At the r²SCAN+D3(BJ)-ATM level, Al4CO4 in No. 36 (uniaxial [010] strain of +2%, laterally clamped) shows an energy relative to the unstrained cell of 2.744 meV/atom and a uniaxial stress, positive in tension of 3.552 GPa.

At the revTPSS level, HfFeIrGa in F-43m shows a calculated band gap of 0.0 eV.

At the GGA-PBEsol level, ZnGeP2 in No. 115 (+2% biaxial strain parallel to (001)) shows a lowest optical phonon at the zone centre (negative if imaginary) of 90.69 cm⁻¹.

At the HSE06 hybrid DFT level, EuAgSeF in No. 129 (+2% [110] uniaxial strain) shows a lowest optical phonon at the zone centre (negative if imaginary) of 43.88 cm⁻¹.

According to HSE12, Cs2CaGeCl6 in No. 225 has a volume of 31 Å³ per atom.

According to MACE-MPA-0 (machine-learned potential), Lu6NbO12 in R-3 has a bulk modulus of 153 GPa.

At the HSE06 hybrid DFT level, Na2HgSe2 in No. 139 (-0.8% biaxial strain parallel to (001)) shows a calculated smallest direct gap of 2.307 eV.

At the GGA-PBEsol level, Ti6WO12 in No. 148 (remark: without LO-TO splitting) shows a highest zone-center phonon frequency of 615 cm⁻¹.

According to r2SCAN meta-GGA, CaS2 in No. 71 has a formation energy of -1.5 eV per atom.

According to DFT-LDA, La2AgCu3 in No. 25 has a density of states within about 0.2 eV of the Fermi level of 0.660 states/eV per atom.

At the DFT-LDA level, Hf3TaO in Pm-3m (+4.5% uniaxial strain along [110]) shows a density of states within about 0.2 eV of the Fermi level of 0.654 states/eV per atom, an energy relative to the unstrained cell of 20.82 meV/atom and a uniaxial stress, positive in tension of 8.386 GPa.

According to r²SCAN+rVV10, Ru2AlSi in No. 225 has a formation energy of -0.8 eV per atom.